DFT results

According to MS-B86bl, Pb₆GeSn₅ (P3m1) has a density of electronic states g(E) within roughly 0.4 eV on either side of the Fermi level of 0.260 states/eV per atom.
According to mBEEF, Hf₂MoPt (P4/mmm) has a density of electronic states g(E) within roughly 0.4 eV on either side of the Fermi level of 0.599 states/eV per atom.
According to rev-vdW-DF2, ordered Sr₀.₅Ca₀.₅Rh₂Sn₂ (Cmmm) has a density of electronic states g(E) within roughly 0.4 eV on either side of the Fermi level of 0.467 states/eV per atom, a maximum phonon frequency at Γ (simulation cell) of 216.9 cm^-1 and a mixing energy relative to SrRh₂Sn₂ and CaRh₂Sn₂ in the I4/mmm structure of 1.596 meV atom⁻¹.
According to BEEF-vdW, Ca4YScS6 (C2/m) has a density of electronic states g(E) within roughly 0.4 eV on either side of the Fermi level of 0.380 states/eV per atom.
According to rev-vdW-DF2, HfIrCoIn (Imm2) has a density of electronic states g(E) within roughly 0.4 eV on either side of the Fermi level of 0.470 states/eV per atom, an electron spin polarization in an energy window around EF of 25.24 % and a largest atomic spin magnetic moment of 0.989 μB.
At the BLYP level, LaYSc₂Au₄Ga₄ (C2/m) shows a density of electronic states g(E) within roughly 0.4 eV on either side of the Fermi level of 0.557 states/eV per atom.
At the r2SCAN+D3(BJ) level, Hf₃SnSe₈ (P3̄m1) shows a density of electronic states g(E) within roughly 0.4 eV on either side of the Fermi level of 0.163 states/eV per atom and a mixing energy relative to SnSe₂ and HfSe₂ in the P3̄m1 structure of 42.63 meV atom⁻¹.
According to DFT-r2SCAN, ScMnFe₂Co₂ (Imm2) has a density of electronic states g(E) within roughly 0.4 eV on either side of the Fermi level of 0.440 states/eV per atom, an electron spin polarization in an energy window around EF of -43.54 %, a maximum phonon frequency at Γ (simulation cell) of 367.2 cm^-1, a largest atomic spin magnetic moment of 3.806 μB and a mixing energy relative to ScMnFe₄ and ScMnCo₄ in the F4̄3m structure of -89.75 meV atom⁻¹.
According to DFT (LDA), CdPbSnSe₂Te (Imm2) has a density of electronic states g(E) within roughly 0.4 eV on either side of the Fermi level of 0.137 states/eV per atom.
According to LAK, SnPtTe₄ (Imma) has a density of electronic states g(E) within roughly 0.4 eV on either side of the Fermi level of 0.298 states/eV per atom.
At the r2SCAN+rVV10 level, NiIr3Co4 (C222) shows a density of electronic states g(E) within roughly 0.4 eV on either side of the Fermi level of 0.974 states/eV per atom, an electron spin polarization in an energy window around EF of -28.21 %, a largest atomic spin magnetic moment of 2.061 μB and a mixing energy relative to IrCo and NiCo in the I41/amd structure of -3.083 meV atom⁻¹.
At the DFT-PBEsol level, W₃GeO₈ (Immm) shows a density of electronic states g(E) within roughly 0.4 eV on either side of the Fermi level of 0.342 states/eV per atom, a Voigt–Reuss–Hill shear modulus of 101.2 GPa, an E_VRH of 268.8 GPa, a maximum phonon frequency at Γ (simulation cell) of 798.4 cm^-1, a ν_VRH of 0.328 and an isotropic aggregate VP of 6.379 km s⁻¹.
According to DFT (LDA), Ba₃Sc₂O₇ (I4/mmm) has a density of electronic states g(E) within roughly 0.4 eV on either side of the Fermi level of 0.909 states/eV per atom.
According to optB88-vdW, TaRhNiMn (I-4m2) has a density of electronic states g(E) within roughly 0.4 eV on either side of the Fermi level of 0.848 states/eV per atom and a largest atomic spin magnetic moment of 2.258 μB.
According to DFT (LDA), MgZr₄Cu (P4/mmm) has a density of electronic states g(E) within roughly 0.4 eV on either side of the Fermi level of 0.823 states/eV per atom.
According to DFT (LDA), Ca₂NiRh (Immm) has a density of electronic states g(E) within roughly 0.4 eV on either side of the Fermi level of 0.467 states/eV per atom.
At the vdW-DF-cx level, Zn2CdGe3As6 (C2) shows a density of electronic states g(E) within roughly 0.4 eV on either side of the Fermi level of 0.139 states/eV per atom.
At the rMS-RPBEl level, TiCrRu₆ (P4/mmm) shows a density of electronic states g(E) within roughly 0.4 eV on either side of the Fermi level of 1.069 states/eV per atom.
According to HSE12, Ba₂LaNdN₂ (P4mm) has a density of electronic states g(E) within roughly 0.4 eV on either side of the Fermi level of 0.564 states/eV per atom, an electron spin polarization in an energy window around EF of 39.50 % and a largest atomic spin magnetic moment of 2.831 μB.
At the PBEsol+SOC level, Y₂MnRe₃Al₄C₂ (Fmmm) shows a density of electronic states g(E) within roughly 0.4 eV on either side of the Fermi level of 0.540 states/eV per atom, a largest atomic spin magnetic moment of 1.633 μB and a largest absolute orbital contribution to an atom's magnetic moment of 0.068 μB.
At the rev-vdW-DF2 level, Mo2WRu3Ni6 (C2/m) shows a density of electronic states g(E) within roughly 0.4 eV on either side of the Fermi level of 0.902 states/eV per atom.
According to r2SCAN+SOC, Mn₂AsPSe₈ (P1̄) has a density of electronic states g(E) within roughly 0.4 eV on either side of the Fermi level of 0.284 states/eV per atom, a largest atomic spin magnetic moment of 3.101 μB and a largest absolute orbital contribution to an atom's magnetic moment of 0.023 μB.
At the DFT-PBEsol level, Sn₂SiC (P3m1) shows a density of electronic states g(E) within roughly 0.4 eV on either side of the Fermi level of 0.220 states/eV per atom and a maximum phonon frequency at Γ (simulation cell) of 534.1 cm^-1.
At the TPSS level, BiSe₂ (Ibam) shows a density of electronic states g(E) within roughly 0.4 eV on either side of the Fermi level of 0.253 states/eV per atom.
According to DFT-PBEsol, CuFePtNi₃ (P4mm) has a density of electronic states g(E) within roughly 0.4 eV on either side of the Fermi level of 1.123 states/eV per atom, an electron spin polarization in an energy window around EF of -39.16 %, a maximum phonon frequency at Γ (simulation cell) of 286.7 cm^-1 and a largest atomic spin magnetic moment of 2.698 μB.
According to DFT-r2SCAN, Nb4V3WAl4 (P2/m) has a density of electronic states g(E) within roughly 0.4 eV on either side of the Fermi level of 0.756 states/eV per atom, a maximum phonon frequency at Γ (simulation cell) of 517.2 cm^-1 and a mixing energy relative to NbVAl and NbWAl in the Imma structure of -9.059 meV atom⁻¹.
According to DFT-r2SCAN, CrNi₂Pd (P4/mmm) has a density of electronic states g(E) within roughly 0.4 eV on either side of the Fermi level of 1.132 states/eV per atom, an electron spin polarization in an energy window around EF of 75.91 %, a maximum phonon frequency at Γ (simulation cell) of 285.5 cm^-1 and a largest atomic spin magnetic moment of 3.033 μB.
According to optB88-vdW, Ag₁₀PtAu (Fmmm) (+3% biaxial strain parallel to (100)) has a density of electronic states g(E) within roughly 0.4 eV on either side of the Fermi level of 0.285 states/eV per atom and a mean in-plane normal stress in the tension-positive convention of 4.655 GPa.
At the DFT-PBEsol level, TaPt (Pmma) shows a density of electronic states g(E) within roughly 0.4 eV on either side of the Fermi level of 0.744 states/eV per atom and a maximum phonon frequency at Γ (simulation cell) of 199.1 cm^-1.
At the HLE17 level, W3TiSi8 (P4/mmm) shows a density of electronic states g(E) within roughly 0.4 eV on either side of the Fermi level of 0.249 states/eV per atom.
According to DFT (LDA), HfW₄VN₆ (P3m1) (remark: not the ground state; doubtful) has a density of electronic states g(E) within roughly 0.4 eV on either side of the Fermi level of 0.599 states/eV per atom.
At the HSE03 level, Zr₃C₂Si (P6₃/mmc) shows a density of electronic states g(E) within roughly 0.4 eV on either side of the Fermi level of 0.253 states/eV per atom.